Simulation summary

Within r2SCAN+rVV10, the band of the symmetric Ir-C stretch of C bonded to three Ir and O (mixed with the skeletal bend at Ir bonded to C and 9 Ir; skeletal bend at Ir bonded to C, Co and 9 Ir; one mode per cell) at the reacting site after the step CoCp(CO)2 → Co(C5H5)(CO)* + CO* on adsorbate-free Ir(111) (slab model with a cell area of 1.0 nm²) (remark: such values missed their lab check in r2SCAN+rVV10; the product may have lower forms) is found to have a harmonic wavenumber of 402 cm-1 and a harmonic wavenumber with D in place of H of 404 cm-1. a bilayer of H-MoSeTe (Se-Mo-Te from the bottom) on H-MoSeTe (Te-Mo-Se from the bottom) in AbA CbC stacking (stacking listed bottom to top, anions in uppercase) was studied in LDA (remark: not checked against measurements), where its energy relative to AbA BaB stacking equals 14.49 meV per unit cell, its interlayer spacing between the facing atomic planes equals 2.957 Å, its interlayer shear mode of rigid layers equals 17.2 cm-1 and its interlayer breathing mode of rigid layers equals 25.9 cm-1. An F atom (bonded to C) of intact adsorbed CF3 on bare Mo(110) (coverage 0.89 per nm²) was studied in RPBE ΔSCF on r2SCAN+rVV10 geometries (remark: its lab check passed, but had no case like this), where its core-level F 1s binding energy (from the Fermi level, calibrated to one measured line) equals 686.96 eV. Within r2SCAN ΔSCF on r2SCAN+rVV10 geometries, a surface Mg atom (bonded to 5 O; 2.2 Å below the adsorbate-free surface's top heavy atom) beside intact adsorbed SiHCl3 on clean (100)-oriented MgO surface (adsorbed at a surface density of 0.71 × 10¹⁴ per cm²) (remark: its lab check passed, but had no case like this; a bond of the surface opens) is found to have a core-level Mg 2p3/2 binding-energy shift (relative to the substrate's own line) of 0.47 eV, an initial-state part of the Mg 2p3/2 shift (relative to the substrate's own line) of 0.48 eV and a final-state (screening) part of the Mg 2p3/2 shift (relative to the substrate's own line) of -0.01 eV. outward hopping of atomic O at the Ru(0001) facet (least strongly bound atom of the O adlayer (10.5 nm⁻², 6 per cell), from its lowest-energy site within 2.15 Å below the surface to its lowest-energy adsorption site, other adatoms remaining on the surface) was studied in r2SCAN+rVV10 on rescaled rev-vdW-DF2 geometries (remark: not checked against measurements), where its overall barrier (without zero-point energy) equals 1.47 eV. the gas-phase electron-impact dissociative ionization e + SiH(NiPr₂) → Si(NiPr₂)⁺ + H + 2e was studied in CCSD(T)//ωB97X-D3(BJ) (remark: not checked against measurements), where its thermochemical threshold energy at 0 K equals 9.12 eV. A Se substitutional on O in baddeleyite-type hafnium oxide (charge +3, spin 1/2, on the O site with 3 Hf at a mean 2.08 Å, about C1 symmetry, nucleus: O with 1 Se at 1.93 Å and 3 Hf at 2.17 to 2.30 Å, 1.93 Å from the atom with the most spin) was studied in DD-PBE0 on HSE06 geometries (remark: this charge is never the stable one), where its isotropic ¹⁷O hyperfine coupling a equals -28.3 MHz, its axial ¹⁷O hyperfine coupling b (A∥ = a + 2b) equals -25.1 MHz, its quadrupole coupling eQVzz/h of ¹⁷O equals -5.93 MHz and its net spin on the atom (in its Voronoi cell) equals 0.143 electrons. the reactant complex of the gas-phase insertion MoCp2Cl2 + SiCl2 → Mo(SiCl3)Cp2Cl (multiplicity = 1) was studied in PW6B95-D3(BJ)//ωB97X-D3(BJ) (remark: not checked against measurements), where its enthalpy at 298 K relative to the separated reactants equals -91.2 kJ/mol. The reaction F* + H* → HF(g) (recombinative desorption) at two neighbouring top atoms (Ge-F and Ge-H) on otherwise H-covered Ge(111) (1.25 nm² cell) was studied in rev-vdW-DF2//r2SCAN+rVV10 (remark: r2SCAN+rVV10 missed its lab check on barriers), where its activation barrier equals 1.57 eV, its reverse barrier (from the adsorbed products) equals 0.27 eV and its overall barrier (largest rise from any state to a later one, desorption included) equals 1.60 eV. An O atom (bonded to 1 In and 3 Zn; 3.82 Å from the defect) at an O vacancy (charge +2; the missing O was bonded to 4 Zn; nearest metals Zn at 1.9 Å, Zn at 2.0 Å, Zn at 2.1 Å, Zn at 2.9 Å and Zn at 3.3 Å) in amorphous indium-zinc oxide (1:5 In:Zn) was studied in r2SCAN (remark: such values missed their lab check; a learned potential made the glass), where its quadrupole coupling C_Q of ¹⁷O equals 2.76 MHz and its field-gradient asymmetry η equals 0.61. Within r2SCAN+rVV10//rev-vdW-DF2, H₂O* dissociation to OH* and H* on the Rh(211) surface with 1.7 preadsorbed EtCp ligands per nm² (periodic surface cell of 1.78 square nanometres) (remark: the same calculation in rev-vdW-DF2 missed its lab check on clean surfaces' barriers; any barrier to entering the layer is left out; the slab's lower magnetic state isn't used) is found to have an energy of the transition state relative to the gas-phase reactant of -0.02 eV. SiHI₂ on the Si-terminated (101̄2) surface of TaSi₂ precovered with 9.2 Cl/nm² (periodic surface cell of 1.53 square nanometres) was studied in RPBE//rev-vdW-DF2 (remark: the same calculation in rev-vdW-DF2 missed its lab check on clean surfaces; the surface itself rearranges; the layer rearranges into a higher form than its reference, and a lower one may exist; an adsorbed state may be short-lived; the layer has a lower arrangement that the search missed; may include a further rebuilding of the surface; the layer is metastable), where its change in adsorption energy from the clean surface (positive if weaker) equals 2.25 eV. A Ga atom (bonded to 4 O; 2.44 Å from the defect) at interstitial H (charge +1; as a hydroxyl; nearest metals Zn at 2.4 Å, Ga at 2.4 Å, In at 2.4 Å, Zn at 2.6 Å and In at 2.7 Å) in non-crystalline In–Ga–Zn oxide with [In]:[Ga]:[Zn] = 2:1:3 was studied in r2SCAN (remark: not checked against measurements; a learned potential made the glass; includes a lasting rearrangement of the glass; without the cell's charged background, about 0.2 eV higher per unit of positive charge; with the core hole its sign may differ), where its initial-state Ga 1s binding-energy shift (relative to its element's mean in the defect-free film) equals -0.26 eV and its initial-state Ga 1s binding-energy shift (relative to the same atom without the defect) equals -0.06 eV. Within ωB97X-D3(BJ), gaseous TeH(OtBu)⁻ (doublet, anion of: (tert-butoxo)hydridotellurium) is found to have a Te-H distance (center to ligand) of 1.654 Å, a Te-O distance of 2.467 Å and a H-Te-O angle of 81 degrees. the decomposition of adsorbed HCN to adsorbed CH and adsorbed N on silicon-terminated tetragonal WSi₂(112) with 14.5 extra silicon atoms preadsorbed per square nanometer (periodic surface cell of 1.24 square nanometres) was studied in harmonic transition-state theory on rev-vdW-DF2 (remark: this method missed its lab check on clean surfaces' barriers; an adsorbed state may be short-lived; the surface itself rearranges; the search may have missed a lower arrangement of the layer), where its log10 of the forward rate constant in s⁻¹ (200 °C) equals 10.4, its log10 of the forward rate constant in s⁻¹ (300 °C) equals 10.8 and its log10 of the forward rate constant in s⁻¹ (400 °C) equals 11.1. Within DD-r2SCAN, a Zn vacancy defect neighboring an In substitutional on Zn in zinc oxide (total spin moment of 1 μB in the 0 charge state and 0 μB in the -1 charge state) (remark: the carrier changes its orbital on the way; from an extrapolated curve; such barriers missed their lab check, and real ones can be far lower) is found to have a classical capture barrier from the configuration-coordinate curves (hole capture at charge -1) of 0.10 eV.